{"compound": "TiS2 (titanium disulfide)", "space_group": "No. 164", "method": "r²SCAN+rVV10", "remark": "doubtful: it includes the strain energy of another functional's geometry", "energy relative to the Fd-3m structure [meV/atom]": -9.69}